With r2SCAN, we obtain for manganese substituted for aluminum at the coincidence interface of RhAl(110) and oxygen-terminated alpha-quartz SiO$_2$(0001) (solute on the most open Al site, one per 1.25 nm², 10:6 cell match, 0° rotation, SiO$_2$ strain 0.9% and -1.1%) (remark: not checked against measurements; an idealized interface, with no sites tried inside the SiO2; the partner has distorted) a segregation energy from substitutional solution in the RhAl bulk (negative when the solute is bound) of 0.47 eV.
With HSE06, we obtain for Si at the Al position next to Mg at the Al position in corundum (aluminum(III) oxide) (global-minimum configuration found for each charge state) (remark: the supercell may bias an open shell's anisotropy; not checked against measurements) a ΔE^f (q = +1, E$_F$ = E$_v$, hydrostatic, ΔV/V$_0$ = -1.5%) of 62 meV, a ΔE^f (q = +1, E$_F$ = E$_v$, hydrostatic, ΔV/V$_0$ = +1.5%) of -64 meV, a change in defect formation energy at -2% biaxial strain in the (001) plane for charge state +1, with the Fermi level at the VBM of 196 meV, a change in defect formation energy at +2% biaxial strain in the (001) plane for charge state +1, with the Fermi level at the VBM of -20 meV, a strain-induced shift in formation energy for the lowest-energy defect orientation, uniaxial stress along [100], -1% strain, q = +1, E$_F$ = E$_{VBM}$ of 30 meV and a strain-induced shift in formation energy for the lowest-energy defect orientation, uniaxial stress along [100], +1% strain, q = +1, E$_F$ = E$_{VBM}$ of -4 meV.
Calculations on the band of the C-C stretch of CH bonded to two C and Pt (mixed with the bend of CH bonded to two C and Pt; the 2nd highest in wavenumber of 3 such; 2 modes per cell) at the reacting site after the step Pt(MeCp)Me3 → Pt(MeCp)Me2* + Me* on Ru(0001) with 0.25 ML of O in hcp hollows, (2×2) (1.0 nm² surface cell) with rev-vdW-DF2 (remark: not checked against measurements; the product may have lower forms) yield an integrated IR absorption intensity per cell, polarised along the surface normal of 1.4 km/mol.
With r²SCAN+rVV10//rev-vdW-DF2, we obtain for the reaction Mo(PhEt)2(g) + 32 H2O(g) → Mo(s) + 16 CO2(g) + 42 H2(g) (PhEt: ethylbenzene) (remark: this method missed its lab check, putting depositions too far uphill) a ΔE$_{rxn}$ (electronic) of 18.71 eV, a Gibbs reaction energy at 200 °C, all gases at 1 bar each of -1.53 eV, a Gibbs reaction energy at 300 °C, all gases at 1 bar each of -4.20 eV and a Gibbs reaction energy at 400 °C, all gases at 1 bar each of -6.98 eV.
With HSE06 at r²SCAN's lattice, we obtain for H in an interstitial position next to Y at the Hf position in ferroelectric orthorhombic hafnium(IV) oxide (charge state +1, C1 symmetry) a bond length r(H–O) in the defect centre of 0.968 Å and a H···A distance (A = nearest acceptor faced by the defect H, here O) of 1.987 Å.
With r²SCAN+rVV10//rev-vdW-DF2, we obtain for the reaction SiH$_4$* → SiH$_3$* + H* on Si-terminated NiSi$_2$(111) precovered with 1.7 PF$_3$ per nm² (supercell area of 1.15 nm²) (remark: the same calculation in rev-vdW-DF2 missed its lab check on clean surfaces' barriers; an adsorbed state may be short-lived) a transition-state energy relative to the separately adsorbed products of 1.69 eV.
Calculations on La on Zr's site next to Y on Zr's site in ZrSiO4 (I41/amd) (in its lowest form at each charge) with HSEsol (remark: the supercell may bias an open shell's anisotropy; not checked against measurements) yield a lowest eigenvalue of the elastic dipole tensor in charge state -1, with the Fermi level at the VBM (positive for lattice expansion) of 33.1 eV, a P$_2$ (principal elastic dipole components ordered P$_1$ ≤ P$_2$ ≤ P$_3$, positive = expansive), q = -1, E$_F$ = E$_{VBM}$ of 36.4 eV and a highest elastic dipole principal value for the defect with charge -1, Fermi level at the top of the valence band (expansion positive) of 41.6 eV.
Calculations on a C atom (in C6O5W; bonded to W, and to 3 Al of the surface) of reacted W(CO)6 (split into C6O5W (on Al) and O (on Al)) on bare Al(111) (coverage 0.91 per nm²) with r²SCAN on r²SCAN+rVV10 geometries (remark: other products may be lower) yield an atoms-in-molecules (AIM) charge on C in the ground state of -2.46 e, a Bader charge on core-ionised C, counting the hole's positive charge of -2.25 e and a number of electrons gained by the adsorbate on core-hole formation from Bader analysis, which overestimates the charge transfer of 0.74.
With r2SCAN, we obtain for an O atom (bonded to 1 In, 2 Ga and 1 Zn; to 1 In, 1 Ga and 1 Zn without the defect; 3.44 Å from the defect) at an O vacancy holding one H (charge -1; as H on metal; the missing O was bonded to 2 Ga; nearest metals Ga at 1.9 Å, Ga at 2.3 Å, Zn at 2.6 Å, Ga at 2.9 Å and Zn at 3.0 Å) in amorphous In-Ga-Zn oxide (In:Ga:Zn = 1:4:1) (remark: not checked against measurements; a learned potential made the glass; metals trap two of the electrons, and in HSE06 such forms are almost never as stable as charge +1; without the cell's charged background, about 0.2 eV higher per unit of positive charge; with the core hole its sign may differ) an O 1s binding energy shift in the initial-state approximation, relative to the O mean in the pristine film of -0.01 eV and an initial-state ΔBE(O 1s) vs. the same atom without the defect of 0.42 eV.
Calculations on Pt at the Nb position in ferroelectric lithium metaniobate (R3c, #161) with r²SCAN with HSE06 band edges (remark: a further charge may be stable) yield a lowest stable charge state q of -3 e.
With rev-vdW-DF2 with HSE06 band edges, we obtain for Cu at the In position in ordered In$_{0.25}$Al$_{0.75}$P (P$\bar{4}$3m, #215) (ordered structure, atoms exchanged with the bulk elements) (remark: not checked against measurements) a formation energy for E$_F$ in the middle of the band gap of 1.51 eV and a stable charge state q at midgap E$_F$ of -1 e.
With LC-ωPBE-D3(BJ)/SMD//B3LYP-D4, we obtain for the H$_3$O⁺-assisted cleavage of the Si–N bond of Si(NH$_2$)F$_2$-N(SiH$_3$)$_2$ (a Si3N4 model cluster) by H$_3$PO$_4$ in water (reactants plus 3 explicit H2O, preformed etchant complex conc. 1 M, associative mechanism) (remark: this method missed its lab check) a complexation free energy at 25 °C (reactant complex minus separated reactants) of 9.3 kJ mol⁻¹, a G$_{rel}$ of the 1st intermediate (adduct, T = 25 °C, referenced to separated reactants) of -25.7 kJ mol⁻¹, a Gibbs free energy change ΔG on going from the separated reactants to the second TS (Si–O bond formation) at 25 °C of -14.2 kJ mol⁻¹, a Gibbs free energy of the second intermediate (adduct) relative to the separated reactants at 25 °C of -33.3 kJ mol⁻¹, a G(TS3, H transfer) − G(isolated reactants) at 25 °C of -10.8 kJ mol⁻¹ and a G$_{rel}$ of the 3rd intermediate (adduct, T = 25 °C, zero at isolated reactants) of -62.0 kJ mol⁻¹.
With optB88-vdW//rev-vdW-DF2, we obtain for atomic F adsorbate/CoSi$_2$(110) (mixed Co/Si termination) (remark: the same calculation in rev-vdW-DF2 missed its lab check on binding energies) a harmonic ΔG$_{ads}$ at 200 °C, 10 Pa of -4.06 eV, a harmonic ΔG$_{ads}$ at 300 °C, 10 Pa of -3.86 eV and a harmonic ΔG$_{ads}$ at 400 °C, 10 Pa of -3.65 eV.
With LAK on r²SCAN geometries, we obtain for an O atom (bonded to 1 Ga and 2 Zn; 2.90 Å from the defect) at an O vacancy with one H 3.6 Å away (charge -1; as H on metal; the missing O was bonded to 2 In and 2 Zn; the metals nearest to the vacant site are In at 1.8 Å, In at 2.1 Å, Zn at 2.3 Å, Zn at 2.4 Å and In at 3.5 Å) in In-Ga-Zn oxide (amorphous, 1:1:4 metal atomic ratio) (remark: such values missed their lab check; a learned potential made the glass; it may ionize in a larger cell; metals trap two of the electrons, and in HSE06 such forms are almost never as stable as charge +1) a NQCC C_Q for ¹⁷O of 4.52 MHz.
With optB88-vdW//rev-vdW-DF2, we obtain for the reaction Ti(CH3)Cp2* → Ti(CH3)(Cp)* + (Cp)* on N/Ti-terminated TiN(100) (remark: the same calculation in rev-vdW-DF2 missed its lab check) a reaction barrier measured from the adsorbed reactant of 0.13 eV.
Calculations on W on In's site next to a vacancy of In in InGaZnO4 (P2/m) (Ga and Zn ordered in rows, charge -1, spin 1/2, on the In site with 6 O at a mean 2.19 Å and the In site with 6 O at a mean 2.19 Å, about C1 symmetry, nucleus: O with 1 W at 2.03 Å, 1 Zn at 2.03 Å and 2 In at 2.21 to 2.27 Å, 2.03 Å from the atom with the most spin) with HSE06 (remark: sensitive to the k-mesh) yield a smallest-magnitude principal value of the ¹⁷O hyperfine tensor of 3.97 MHz, an oxygen-17 hyperfine interaction tensor eigenvalue with the middle absolute value of 5.49 MHz, a largest-magnitude principal value of the ¹⁷O hyperfine tensor of -13.2 MHz and an A$_{iso}$^core(¹⁷O) of 2.79 MHz.
With PBEsol at r²SCAN's lattice, we obtain for Li in an interstitial position next to Ag at the Zn position in zinc monoxide (ZnO) (defect charge 0, Cs point symmetry) an average distance between the defect Li atom and 2 neighboring O atoms of 1.820 Å.
Calculations on regular silicon-oxygen bond near the interface of amorphous HfO$_2$ on amorphous SiO$_2$ (1.3 Å into the amorphous SiO2 from interface 1, total charge 0, reaction: among the atoms of Si-O + HCl, a step that breaks Cl-H and forms O-H and Si-Cl) with RPBE + transition-state theory with a kT/h prefactor (remark: one path at one site in one model; a more direct path may be much lower; more than one step, with one saddle converged; not checked against measurements) yield a log10 k$_f$ (k$_f$ in s⁻¹, ZPE-corrected) at 125 °C of -20.6 and a log10 k$_f$ (k$_f$ in s⁻¹, ZPE-corrected) at 400 °C of -6.7.
Calculations on one O atom on a suspended h-BN monolayer with a N-centred tetravacancy (the N and its three nearest neighbours removed) with HSE06-D3(BJ) on r²SCAN+rVV10 geometries (remark: r2SCAN+rVV10 missed the one such barrier measured; bonds of the sheet break open; partly strain, at r2SCAN+rVV10's lattice constant) yield a relative energy ΔE at the permeation TS (vs. free atom) of -5.11 eV, an energy of the penetration transition state referenced to ½ O$_2$ of -2.43 eV and a penetration TS energy referenced to an adatom on the defect-free sheet of -3.72 eV.
Calculations on the aqueous oxidation of the Si-C bond of Si(OH)2F-CH2SiH3 (a cluster model of SiC or SiCO) by H2O2 (3 further explicit waters, etchant at 1 mol/L, multistep oxidation) with ωB97M-V/SMD//B3LYP-D4 (remark: this method missed its lab check) yield a complexation free energy at 25 °C (reactant complex minus separated reactants) of 22.5 kJ mol⁻¹, a Gibbs free energy change for forming the intermediate adduct from the separated reactants at 25 °C of 68.0 kJ mol⁻¹ and a relative Gibbs energy of the post-reaction complex (25 °C, separated reactants as zero) of -292.5 kJ mol⁻¹.
Calculations on La at the Zr position in m-zirconium(IV) oxide (overall spin moment 2 μB when the defect charge is +1, 1 μB when it is 0) with DD-r²SCAN (remark: the same atoms are lower as another defect; the host also self-traps holes; from an extrapolated curve; such barriers missed their lab check, and real ones can be far lower) yield a classical hole capture barrier at charge 0 from the configuration coordinate diagram of 0.02 eV and a hole capture barrier from Marcus theory (initial charge state 0) of 0.05 eV.
Calculations on an In atom (bonded to 5 O; 3.03 Å from the defect) at an O vacancy holding two H (charge +2; as one H on metal and a hydroxyl; the missing O was bonded to 2 In, 1 Ga and 1 Zn; nearest metals Zn at 2.0 Å, In at 2.2 Å, In at 2.3 Å, Ga at 2.5 Å and In at 3.4 Å) in In-Ga-Zn oxide (amorphous, 1:2:1 metal atomic ratio) with r2SCAN (remark: such values missed their lab check, which had only other elements; a learned potential made the glass) yield a quadrupole coupling constant C_Q of ¹¹⁵In of -238 MHz and an asymmetry parameter η of the electric field gradient tensor of 0.54.
With r2SCAN, we obtain for Mg at the interface of a Σ13 (510)[001] symmetric tilt bicrystal of fcc Cu (substitutional solute on the Cu site, 1.02 atoms nm⁻²) a nearest-neighbour Mg–Cu spacing (minimum) of 2.69 Å, a net atomic charge of the Mg solute from Bader analysis of 1.60 e and a GB expansion along the plane normal, referenced to the clean GB of 0.04 Å.
With HISS, we obtain for substitutional Pt next to substitutional As in elemental silicon (Si) (overall spin moment 0 μB when the defect charge is +1, 1 μB when it is 0) (remark: such values missed their lab check) a vertical optical emission energy, conduction band to defect, charge +1 before capture of 0.56 eV, a vertical defect-to-conduction-band transition energy, initial charge 0 of 0.84 eV, a vertical PL energy, valence band hole captured by the defect at q = 0 of 0.58 eV and an E$_{opt}$ (vertical), hole photoionization to the valence band from charge +1 of 0.86 eV.
With RPBE ΔSCF on r²SCAN+rVV10 geometries, we obtain for a surface Ta atom (bonded to H and 10 Ta, and to C and Al of the adsorbate; 0.1 Å above the adsorbate-free surface's top heavy atom) beside reacted AlMe3 (split into C2H5Al (on Ta), H (on Ta) and CH3 (on Ta)) on adsorbate-free Ta (110) facet (adsorbed at a surface density of 0.81 × 10¹⁴ per cm²) (remark: its lab check passed, but had no case like this; other products may be lower) a binding energy of the Ta 4f7/2 photoemission line (zero at the Fermi level, calibrated using one measured line) of 22.23 eV and a tantalum 4f7/2 core-electron binding energy shift (ΔCEBE) from the same level in the substrate of 0.66 eV.
Calculations on polar orthorhombic (Pca21) ZrO$_2$ with Y on 3.12% of the cation sites and V on 3.12% of the cation sites (zero stress, one Zr$_{30}$YVO$_{64}$ SQS supercell, coherent switching, oxygen moving across the cation planes, Pbcm pathway) with r²SCAN+rVV10 (remark: not checked against measurements) yield an activation barrier for ferroelectric switching of 124.5 meV per formula unit, a ΔE(reversed − initial), same dopant site occupancy of -0.8 meV per formula unit and a ½ΔP on switching, c-axis component of 71.2 μC/cm².
With r2SCAN, we obtain for a Zn atom (bonded to 4 O; 3.65 Å from the defect) at interstitial H (charge -1; as H on metal; nearest metals In at 1.8 Å, Zn at 2.5 Å, Zn at 2.6 Å, Zn at 2.7 Å and Zn at 3.2 Å) in a-In-Zn-O (cation ratio In:Zn = 1:3) (remark: such values missed their lab check; a learned potential made the glass; usually not the lowest form at this charge) a ⁶⁷Zn C_Q of -16.4 MHz and an asymmetry parameter η of the electric field gradient tensor of 0.72.
Calculations on substitutional Sn next to substitutional S in germanium (Ge) (overall spin moment 1 μB when the defect charge is +1, 0 μB when it is 0) with HISS (remark: it has rearranged away from the named sites; one vibration describes it poorly; such barriers missed their lab check, and real ones can be far lower) yield a classical hole capture barrier at charge 0 from the configuration coordinate diagram of 0.00 eV.
Calculations on a Si vacancy near the SiO$_2$/Si$_{0.75}$Ge$_{0.25}$(110) interface (Si$_{0.75}$Ge$_{0.25}$ strained to Si) (in the Si$_{0.75}$Ge$_{0.25}$, 6.5 Å away from interface 2, site bonded to 2 germanium and 2 silicon atoms) with HSE06 (remark: one site in one model) yield a M$_{tot}$ (spin) for charge state +1 of 1 Bohr magnetons, a shortest distance between neighbouring atoms across the vacancy, Si-Ge, charge state +1 of 2.93 Å and a largest atomic Hirshfeld spin population, on Si, charge state +1 of 0.45 Bohr magnetons.
With r²SCAN+rVV10//rev-vdW-DF2, we obtain for the decomposition of chemisorbed or physisorbed HCO to surface-bound CH and O on Si/Ti-terminated Ti$_5$Si$_3$(0001) (remark: not checked against measurements; run without spin, with rev-vdW-DF2's change with spin added; the program warned about an electronic state; an adsorbed atom has sunk below the surface) a reaction energy E$_{rxn}$, non-interacting separate adsorbates of -2.66 eV.
Calculations on Mg at the Ga position next to In at the Ga position in gallium mononitride (GaN) (charge 0, spin 1/2, about C1 symmetry, nucleus: In with 4 N at 2.07 to 2.13 Å, part of the defect, 4.6 Å from the atom with the most spin) with PBEsol on HSE06 geometries (remark: may not be the lowest state of this charge; the cell is far too small for this state; not a gapped ground state in this method; sensitive to the k-mesh) yield an e²Qq/h of ¹¹⁵In of -89.0 MHz and a Voronoi spin population of the atom of 0.001 electrons.
Calculations on an ordered monolayer of the carboxylic acid C8H8O2 (R-COOH → RCOO* + ½ H2, R = benzyl) on Pt(111) (clean surface) with rev-vdW-DF2 (remark: this kind of calculation missed its lab check) yield a surface coverage that minimizes the energy per molecule (out of 3.75, 4.28 and 5) of 3.75 molecules/nm².